According to ωB97M-V//ωB97X-D3(BJ), the gas-phase dissociation PCl2(SH)⁻ → PCl(SH) + Cl⁻ (remark: not checked against measurements) has a D(0 K) of 1.06 eV. At the ωB97M-V//ωB97X-D3(BJ) level, the reaction BF(NH<sub>2</sub>)<sub>2</sub>⁺(g) → BF(NH<sub>2</sub>)(g) + NH<sub>2</sub>⁺(g) (remark: not checked against measurements) shows a D(0 K) of 7.09 eV. At the ωB97M-V//ωB97X-D3(BJ) level, the gas-phase dissociation GeHCl2⁺ → GeHCl + Cl⁺ (remark: not checked against measurements) shows a D(0 K) of 7.36 eV. According to ωB97M-V//ωB97X-D3(BJ), the gas-phase dissociation Sn(OH)(OiPr)⁻ → Sn(OiPr)⁻ + OH (remark: not checked against measurements) has a D(0 K) of 3.78 eV. According to ωB97M-V//ωB97X-D3(BJ), the dissociation of gaseous SnCl<sub>4</sub>(NH<sub>3</sub>)⁻ into SnCl<sub>4</sub>⁻ and NH<sub>3</sub> (remark: not checked against measurements) has a D(0 K) of 0.28 eV. At the ωB97M-V//ωB97X-D3(BJ) level, the gas-phase dissociation IrH2Cl2⁻ → IrHCl2⁻ + H (remark: not checked against measurements) shows a D(0 K) of 2.72 eV. According to ωB97M-V//ωB97X-D3(BJ), the gas-phase dissociation NiCl2(cod)⁻ → NiCl(cod)⁻ (rearranged) + Cl (cod: 1,5-cyclooctadiene) (remark: not checked against measurements; the double hybrid and the other functionals disagree) has a D(0 K) of 4.39 eV. At the ωB97M-V//ωB97X-D3(BJ) level, the gas-phase dissociation CH2NHMe⁺ → NHMe + CH2⁺ (parent molecule: methylaminomethyl radical) (remark: not checked against measurements) shows a D(0 K) of 8.74 eV. According to ωB97M-V//ωB97X-D3(BJ), the gas-phase dissociation LuH⁺ → Lu⁺ + H (remark: not checked against measurements) has a D(0 K) of 1.62 eV. According to ωB97M-V//ωB97X-D3(BJ), the gas-phase dissociation Ge(O)Me2⁺ → Ge(O)Me⁺ + CH3 (remark: not checked against measurements) has a D(0 K) of 2.15 eV. According to ωB97M-V//ωB97X-D3(BJ), the gas-phase dissociation GeF(OH)3⁻ → GeF(OH)2⁻ + OH (remark: not checked against measurements) has a D(0 K) of 1.83 eV. According to ωB97M-V//ωB97X-D3(BJ), the dissociation of gaseous CoH(CO)⁻ into CoH⁻ and CO (remark: not checked against measurements; the double hybrid and the other functionals disagree; spin-contaminated; a ground state's spin is unsure) has a D(0 K) of 1.73 eV. According to ωB97M-V//ωB97X-D3(BJ), the gas-phase dissociation CrCp⁺ → Cr⁺ + Cp (remark: not checked against measurements) has a D(0 K) of 3.01 eV. At the ωB97M-V//ωB97X-D3(BJ) level, the gas-phase reaction OsCl<sub>4</sub>⁻ → OsCl<sub>3</sub> + Cl⁻ (remark: not checked against measurements) shows a D(0 K) of 3.31 eV. At the ωB97M-V//ωB97X-D3(BJ) level, the gas-phase reaction MgCl(NCO)⁻ → Mg(NCO) + Cl⁻ (remark: not checked against measurements) shows a D(0 K) of 2.29 eV. At the ωB97M-V//ωB97X-D3(BJ) level, the In⁻ + AsH<sub>3</sub> dissociation channel of gaseous In(AsH<sub>3</sub>)⁻ (remark: not checked against measurements; an atom's spin-orbit lowering may be too small) shows a D(0 K) of 0.08 eV. According to ωB97M-V//ωB97X-D3(BJ), the gas-phase dissociation VO(OiPr)2⁻ → VO(OiPr)⁻ + OiPr (remark: not checked against measurements) has a D(0 K) of 4.33 eV. According to ωB97M-V//ωB97X-D3(BJ), cleavage of free TiCl<sub>4</sub>(OH<sub>2</sub>)⁺ into TiCl<sub>4</sub> and H<sub>2</sub>O with the charge remaining on TiCl<sub>4</sub> (remark: not checked against measurements) has a D(0 K) of 1.58 eV. According to ωB97M-V//ωB97X-D3(BJ), the gas-phase dissociation B(SiMe3)Cl2⁻ → BCl2⁻ + SiMe3 (remark: not checked against measurements) has a D(0 K) of 3.07 eV. According to ωB97M-V//ωB97X-D3(BJ), the gas-phase dissociation MoF5(NHtBu)⁻ → MoF4(NHtBu) + F⁻ (remark: not checked against measurements) has a D(0 K) of 3.40 eV. According to ωB97M-V//ωB97X-D3(BJ), the gas-phase dissociation CuCl(OH2)⁻ (in loosely held pieces) → Cu(OH2)⁻ (as loosely held pieces) + Cl (remark: not checked against measurements) has a D(0 K) of 3.98 eV. According to ωB97M-V//ωB97X-D3(BJ), Br atom loss from gas-phase FeBr(CO)⁻ to give Fe(CO)⁻ (remark: not checked against measurements; spin-contaminated) has a D(0 K) of 4.83 eV. At the ωB97M-V//ωB97X-D3(BJ) level, the gas-phase dissociation TeCl(NHMe)⁻ → TeCl + NHMe⁻ (remark: not checked against measurements) shows a D(0 K) of 3.21 eV. According to ωB97M-V//ωB97X-D3(BJ), the gas-phase dissociation Mo(CO)4(CNMe)⁻ → Mo(CO)3(CNMe)⁻ + CO (CNMe: methyl isocyanide) (remark: not checked against measurements) has a D(0 K) of 1.72 eV.